formula & symmetry & case & functional & density of states within about 0.4 eV of the Fermi level [states/eV per atom] \\
\hline
intermetallic YAgAl & P31m, no. 157 & substitutional Mg on the Ag site (Mg_Ag) (next to 6 Al and 3 Y), on 1 of 9 sublattice sites & DFT (r2SCAN) & 0.530 \\